{"compound": "Rh2CdIn", "space_group": "Fm-3m", "method": "r²SCAN", "bare plasma frequency ω_pl [eV]": 5.32, "root mean square (RMS) electron velocity on the Fermi surface [×10⁵ m/s]": 6.92, "product of electrical resistivity ρ and carrier mean free path λ [×10⁻¹⁶ Ω m²]": 13.7}
{"compound": "GaLa6Sn", "space_group": "P4/mmm, #123", "method": "r²SCAN", "electric field gradient V_zz at Ga [×10²¹ V/m²]": -0.87, "Ga quadrupolar asymmetry parameter η_Q": 0.00, "magnitude of the Ga quadrupole coupling constant [MHz]": 3.60, "position of the highest-frequency peak in the gallium NQR spectrum [MHz]": 1.80, "electric field gradient V_zz at Sn [×10²¹ V/m²]": 1.15, "Sn quadrupolar asymmetry parameter η_Q": 0.00}
{"compound": "Np4PuS10", "space_group": "I4/m, #87", "method": "r2SCAN shifted to the HSE06 gap", "ordinary-ray index of refraction at a wavelength of 589 nm": 3.53, "refractive index at 589 nm for light polarized along c": 3.42}
{"compound": "Al2FeIr", "space_group": "Fm-3m, #225", "method": "r²SCAN", "3d-projected local density of states at the Fermi level per eV per iron atom": 1.55, "5d-projected local density of states at the Fermi level per eV per iridium atom": 0.36, "3p-projected local density of states at the Fermi level per eV per aluminum atom": 0.12}
{"compound": "Ba12Au5O2", "space_group": "C2/m", "method": "r²SCAN", "5d-projected local density of states at the Fermi level per eV per barium atom": 0.88, "5d-projected local density of states at the Fermi level per eV per gold atom": 0.036, "2p-projected local density of states at the Fermi level per eV per oxygen atom": 0.043}
{"compound": "Au2LuMg", "space_group": "Fm-3m, #225", "method": "r²SCAN", "V/N [Å³ per atom]": 19.6}
{"compound": "GaPt3Sn4Y2", "space_group": "P-4m2, #115", "method": "r²SCAN", "interband ε_2 at 3 eV": 15, "interband ε_2 at 5 eV": 7.8}
{"compound": "ordered SrRuGe0.5Si0.5", "space_group": "P4mm, #99", "method": "r²SCAN", "bare plasma frequency ω_pl [eV]": 1.45, "root mean square (RMS) electron velocity on the Fermi surface [×10⁵ m/s]": 2.75, "product of electrical resistivity ρ and carrier mean free path λ [×10⁻¹⁶ Ω m²]": 67.6, "lowest free-carrier plasma energy [eV]": 1.07, "largest intraband plasma frequency [eV]": 1.61, "resistivity–mean free path product along the best axis [×10⁻¹⁶ Ω m²]": 55.4}
{"compound": "LaPd5Sb", "space_group": "R-3, #148", "method": "r²SCAN", "ΔH_f [eV atom⁻¹]": -0.69}
{"compound": "AuPt2Sc4Zn", "space_group": "R-3m, #166", "method": "r²SCAN", "remark": "metallic, and in good metals electrons carry most of the heat", "B/G ratio": 2.97, "longitudinal wave velocity [km/s]": 4.31, "transverse sound velocity [km/s]": 2.08, "average sound velocity [km/s]": 2.34, "Debye temperature T_D [K]": 264, "theoretical minimum κ_L [W m-1 K-1]": 0.68}
{"compound": "GaSnZn11", "space_group": "C2/m, #12", "method": "r²SCAN", "Sn 5s orbital occupancy per atom": 1.9, "normalized first moment of the occupied Sn 5s projected density of states about E_F [eV]": -6.80, "Sn 5p orbital occupancy per atom": 3.0, "normalized first moment of the occupied Sn 5p projected density of states about E_F [eV]": -3.78}
{"compound": "AsCl6CsMg", "space_group": "P312, #149", "method": "r2SCAN+rVV10", "DOS-weighted average of E − E_VBM over occupied Cl 3p states [eV]": -1.98}
{"compound": "gamma′-Fe3NPd", "method": "r²SCAN", "Fe atomic magnetic moment μ(Fe) [Bohr magnetons]": 2.70, "Pd atomic magnetic moment μ(Pd) [Bohr magnetons]": 0.37, "N atomic magnetic moment μ(N) [Bohr magnetons]": 0.05}
{"compound": "PbSbSe2F", "space_group": "P4/nmm", "method": "r2SCAN+rVV10", "V/N [Å³ per atom]": 23.7}
{"compound": "Sb2SeTe2", "space_group": "Pnma, #62", "method": "r2SCAN+rVV10", "ΔH_f [eV atom⁻¹]": -0.10}
{"compound": "BiMgO5P", "space_group": "P21/c, #14", "method": "r²SCAN", "m_e* [m0]": 1.40}
{"compound": "HfMg3Pt12", "space_group": "P4/mmm, #123", "method": "r²SCAN", "L*": 83, "CIE a*": -7, "b* (CIELAB color)": -2, "chroma (C*_ab)": 7}
{"compound": "AlAmO4Sr", "space_group": "I4mm, #107", "method": "r²SCAN", "separation of the two highest valence bands in the VBM spin channel [eV]": 0.15}
{"compound": "YMg4", "space_group": "I4/m", "method": "r²SCAN", "electric field gradient V_zz at Y [×10²¹ V/m²]": -2.09, "Y quadrupolar asymmetry parameter η_Q": 0.00, "electric field gradient V_zz at Mg [×10²¹ V/m²]": 0.33, "Mg quadrupolar asymmetry parameter η_Q": 0.56, "magnitude of the Mg quadrupole coupling constant [MHz]": 1.57, "position of the highest-frequency peak in the magnesium NQR spectrum [MHz]": 0.448}
{"compound": "Fe3Ga2", "space_group": "R-3m, #166", "method": "r²SCAN", "unscreened Drude plasma energy [eV]": 3.89, "minimum unscreened plasma energy over polarizations [eV]": 3.58, "lowest plasmon frequency [eV]": 16.15, "LSPR quality factor −ε′/ε″ (λ = 633 nm)": 0.17, "absorptance averaged over the solar spectrum in the opaque limit [%]": 40, "visible transmittance T_vis at a film thickness of 10 nm [%]": 21}
{"compound": "Rb2Ni2PtS4", "space_group": "Fmmm", "method": "r2SCAN + SOC", "valence-band spin splitting [meV]": 0.00, "valence-band linear Rashba/Dresselhaus spin-splitting coefficient [eV Å]": 0.00, "spin splitting Δ_CB [meV]": 0.00, "conduction-band spin-splitting constant α [eV Å]": 0.00}
{"compound": "MnS4Y2", "space_group": "Fd-3m, #227", "method": "r²SCAN", "B/G ratio": 2.51, "longitudinal wave velocity [km/s]": 5.41, "transverse sound velocity [km/s]": 2.76, "average sound velocity [km/s]": 3.09, "Debye temperature T_D [K]": 317, "theoretical minimum κ_L [W m-1 K-1]": 0.72}
{"compound": "Al7AuSr2", "space_group": "P-4m2, #115", "method": "r²SCAN", "incompressibility [GPa]": 63}
{"compound": "Ba4NbO12Rh3", "space_group": "R-3m, #166", "method": "r²SCAN", "incompressibility [GPa]": 139}
{"compound": "CuMnO6Te", "space_group": "Pc, #7", "method": "r2SCAN+U", "calculated electronic band gap [eV]": 0.41}
{"compound": "Bi2Rb2S6U", "space_group": "C2/m, #12", "method": "r2SCAN+rVV10 shifted to the HSE06 gap", "index of refraction at 589 nm for light polarized perpendicular to the ab-plane": 2.24, "refractive index along the b axis at 589 nm": 2.52, "a-axis refractive index at 589 nm": 2.54}
{"compound": "AgCl2F3Ni", "space_group": "C2/c, #15", "method": "r2SCAN+U", "average QTAIM atomic volume of Ag [Å3]": 15.1, "average QTAIM atomic volume of Ni [Å3]": 9.1, "average QTAIM atomic volume of Cl [Å3]": 25.8, "average QTAIM atomic volume of F [Å3]": 14.0}
{"compound": "CrK3O8P2", "space_group": "C2/m, #12", "method": "HSE", "calculated E_g^dir [eV]": 5.02}
{"compound": "CsCuSbSe3", "space_group": "P21/m, #11", "method": "r2SCAN+rVV10", "calculated SOC-corrected band gap [eV]": 0.00}
{"compound": "BaRh2(SeO3)4", "space_group": "P2/c", "method": "r²SCAN", "B/G ratio": 2.13, "longitudinal wave velocity [km/s]": 4.43, "transverse sound velocity [km/s]": 2.38, "average sound velocity [km/s]": 2.66, "Debye temperature T_D [K]": 324, "theoretical minimum κ_L [W m-1 K-1]": 0.86}
{"compound": "AsO2 (arsenic dioxide)", "space_group": "P-1, #2", "method": "r2SCAN+rVV10", "average QTAIM atomic volume of As [Å3]": 11.6, "average QTAIM atomic volume of O [Å3]": 13.9}
{"compound": "F6RhZn", "space_group": "R-3, #148", "method": "r²SCAN", "ΔH_f [eV atom⁻¹]": -2.05}